Calculated properties

compound & symmetry & system & functional & remark & result \\
\hline
MgNi$_6$Ge$_6$ & No. 191 & (10$\bar{1}$1) surface, 11.4-Å-thick slab & GGA-PBEsol & - & electronic DOS in a window of about ±0.2 eV centered on the Fermi energy 0.502 states/eV per atom \\
Ca$_3$LaPt$_8$ & No. 1 & neutral calcium monovacancy (V$_{\mathrm{Ca}}$) (next to 3 Ca, 1 La and 12 Pt), 36 atoms per supercell, pure elements as reference & vdW-DF-cx & doubtful: it includes the strain energy of another functional's geometry & formation enthalpy 2.98 eV \\
RbUO3 & Pm-3m & K substituting for Rb, 1 in 8 & HSE & - & energy of substitution -0.18 eV \\
Cd$_5$ZnS$_3$Te$_3$ & No. 8 & neutral cadmium interstitial (Cd$_{\mathrm{i}}$), calculated in a cell of 36 atoms & r²SCAN & - & greatest distance moved by any host atom 0.345 Å \\